Calculations on Pt2Al3Si in Pn-3m with r²SCAN yield a shear modulus G of 49 GPa and a modulus of elasticity of 132 GPa.